First-principles data

At the r²SCAN+rVV10 level, KSbO₂ (space group C2/c, monoclinic) shows a bulk modulus K of 36 GPa.
At the r2SCAN meta-GGA level, BaLaPd2 (space group P21/m) shows a ρ of 7.30 g/cm3, an energy relative to competing phases of 47 meV per atom, an energy of cohesion of 4.21 eV per atom and a DOS at E_F of 0.71 per eV per atom.
According to r2SCAN meta-GGA, LiNiAlBr₆ (space group R3, rhombohedral) has a volume per atom of 26 Å³/atom.
According to r2SCAN meta-GGA, GaAl₃N₄ (space group Pmn2₁, orthorhombic) has a volume per atom of 11 Å³/atom.
At the r2SCAN meta-GGA level, a (0001)-oriented Co₁₈Au₂₀Ge₃ surface (space group P-3, trigonal) (slab: large) shows a C adsorption energy (r2SCAN) of 4.08 eV, a ΔE_CH₃* (r2SCAN) of 0.77 eV and an atomic carbon adsorption energy minus CH₃ adsorption energy from the r²SCAN meta-GGA of 3.30 eV.
At the HSE06 hybrid DFT level, CuAlF₆ (space group P2₁/c, monoclinic) shows a calculated VBM–CBM gap of 3.9 eV.
At the r2SCAN meta-GGA level, a (0001)-oriented Ag₃Cd₂Al₃ surface (space group P3m1, trigonal) shows an E_surf of 0.3 J/m2.
At the r2SCAN meta-GGA level, a (120)-oriented Be₃WN₄ surface (space group Pmn2₁, orthorhombic) shows an E_surf of 1.1 J/m2.
At the r2SCAN meta-GGA level, TiSiO₄ (space group F-43m, cubic) shows a calculated VBM–CBM gap of 4.6 eV.
According to r2SCAN meta-GGA, RbHf₂Zr₂N₅ (space group R-3m, rhombohedral) has a Wulff shape elongation of 1 and a formation energy ΔE_f for a 5 nm crystallite of -1.590 eV per atom.
According to r2SCAN meta-GGA, NiGa₂ (space group Immm, orthorhombic) has a ρ of 7.58 g/cm3, an energy relative to competing phases of 40 meV per atom, an energy of cohesion of 3.77 eV per atom and a DOS at E_F of 0.31 per eV per atom.
At the r²SCANh level, CaBe2As2 (space group P-3m1) shows a volume per atom of 18 Å³/atom.